Sr2GaTaO6 (strontium gallium tantalate) in I4/m, (110) facet; r2SCAN; surface energy: 1.35 J/m²